Bi2Ti2O7 (space group C2/m), electrons by HSE06 with spin–orbit coupling → highest power factor over relaxation time (with a coefficient of at least 100 microvolt per K, 300 K) 3.8 ×10¹⁰ W/(m K² s)